Simulation summary

Formula	Symmetry	Case	Method	Work function φ [eV]
Ca₂MgPd₁₃Si₂(115) slab	P4/mmm, no. 123	-	r²SCAN	4.31
Ti₂Au(105) slab	I4/mmm, no. 139	-	r²SCAN	4.03
Y2AcSe4	Cmcm	(023) surface	r²SCAN	3.47
Th₄TiN₅(112) slab	Immm, no. 71	-	r²SCAN	2.44